First-principles data

compound; space group; system; theory; remark; result
HfZrO4; Pc; Al on Zr's site next to interstitial H, net spin 1 μB at charge +1 and 0 μB at charge 0; HSE06 + one-dimensional multiphonon theory; "the same atoms are lower as another defect; the host also self-traps holes; from an extrapolated curve; such values missed their lab check badly, and real capture can be far faster"; "σp(T = 300 K) for direct multiphonon capture of a hole at a defect of charge 0 4.7e-17 cm²; σp(T = 150 K) for direct multiphonon capture of a hole at a defect of charge 0 4.5e-18 cm²; σp(T = 450 K) for direct multiphonon capture of a hole at a defect of charge 0 1.4e-16 cm²; nonradiative hole capture coefficient at 300 K, direct multiphonon emission, for a centre initially in charge state 0 3.5e-10 cm³/s; Ea of the hole-capture cross-section σp(T) around 300 K (initial charge state q = 0) 0.08 eV"
Si–N bond cleavage by aqueous HF2⁻ in the silicon nitride cluster model Si(NH2)2(OH)-NHSiH3; -; 1 more explicit water molecule(s), etchant 1 M, non-lowest associative channel; LC-ωPBE-D3(BJ)/SMD//B3LYP-D4; "this method missed its lab check; with so few waters the barrier may be far off; ωB97M-V's Si-N barriers are far below those from measured etch rates"; activation free energy at 25 °C (largest rise from the reactants or any earlier minimum) 69.9 kJ/mol
amorphous gallium-zinc oxide (2:1 Ga:Zn); -; O atom (neighbours Ga at 1.85 Å (which has 4 O), Ga at 1.87 Å (4 O), Ga at 1.97 Å (5 O)) (the higher in binding energy of 2 such), pristine structure from quench run 3, 1 eV line broadening, absolute energy scale set by the measured peak of ZnO; r2SCAN with half a core hole; "not checked against measurements; a learned potential made the glass"; "O K-edge XANES peak height (absolute cross section, peak 1 of 3) 1.28 Mb; O K-edge XAS peak cross-section (peak 2 of 3) 1.47 Mb; absolute height of the 3rd of 3 oxygen K-edge absorption peaks 0.41 Mb"
OH-terminated amorphous SiO2 (4.1 OH nm⁻²); -; "band of the Si-O stretch of O bonded to Hf and Si (the higher in wavenumber of 2 such; one mode per cell) at the reacting site after the step (O)2Hf(NEtMe)2* + H2O → (O)2Hf(NEtMe)(OH)* + HNEtMe (earlier: Hf(NEtMe)4 binds at O-H and loses NEtMe as HNEtMe, then the grafted group loses NEtMe as HNEtMe to another O-H), 1.5 nm² surface cell"; DFT-PBEsol; "such values missed their lab check in r2SCAN+rVV10; one small patch, and a learned potential made the glass; the product may have lower forms"; harmonic wavenumber 1046 cm-1
reaction of the F⁻ anion with VO(OH)2–OVO(OH)2 (model compound for V2O5) that cleaves the V–O linkage in water; -; 3 additional explicit water molecules, 1 M etchant, alternative to the lowest pathway found, incoming group binds to the metal first; ωB97M-V/C-PCM//B3LYP-D4; "this method missed its lab check; a structure keeps a stray imaginary mode; the metal has fewer neighbors than in many solids, so may react far more easily than its film; the metal may hold too few waters; ωB97M-V's barriers on metals are below measured ones; forms with a further bridge, which can be much lower, were left out"; activation free energy at 25 °C (largest rise from the reactants or any earlier minimum) 46.4 kJ/mol
Pd2Si; P-62m; V_Si–He complex, lowest-energy Si site, He coordinated to 9 Pd; DFT-r2SCAN; -; "energy quantum of the softest of the three localised helium vibrations with the host held fixed 33 meV; second-lowest of the three local vibrational mode energies of He (host atoms fixed) 46 meV; highest vibrational mode energy ħω of He (host atoms fixed) 46 meV"
a bilayer of BiTeCl (Te-Bi-Cl from the bottom) on BiTeCl (Cl-Bi-Te from the bottom) in AcB AcB stacking; -; sites lettered from the bottom, anions in capitals; optB86b-vdW; not checked against measurements; "valence band edge referenced to the upper vacuum level -6.472 eV; conduction band edge Ec relative to the vacuum level on the upper side -5.211 eV"
wurtzite GaN; -; Mn–Al defect pair (Mn_Ga–Al_Ga), charge state 0, S = 2, approximately Cs symmetry; DFT-HSE06; -; "integrated spin density summed over all Al sites 0.01 electrons; integrated spin density summed over all Ga sites 0.09 electrons; integrated spin density summed over all Mn sites 3.82 electrons; integrated spin density summed over all N sites 0.08 electrons"